Task: estimate the LDA result for Ca-alloyed SrTiO3 perovskite with 4 Ca on the Sr sublattice per 8 formula units (one quasi-random cell, (110) film at 0% biaxial strain, space group Pm) (remark: not checked against measurements; for one orientation of the dopants).
Answer: average in-plane stress (tensile positive) 0.5 GPa